DFT results

Task: estimate the MS-B86bl result for K2H2SSe in P-1.
Answer: m<sub>h</sub>* (harmonic average over directions) 1.340 m0

Q: What does LDA give for LiSnBr<sub>3</sub> in Cmc2<sub>1</sub>, no. 36?
A: The m<sub>h</sub>* (harmonic average over directions) is 2.103 m0.

Q: What does HSE12s give for RbKCaH4 in I4mm (remark: doubtful)?
A: The m<sub>h</sub>* (harmonic average over directions) is 2.170 m0.

Task: estimate the SOGGA result for Hf<sub>2</sub>Ti<sub>2</sub>SnS<sub>10</sub> in C2/m, no. 12.
Answer: m<sub>h</sub>* (harmonic average over directions) 0.779 m0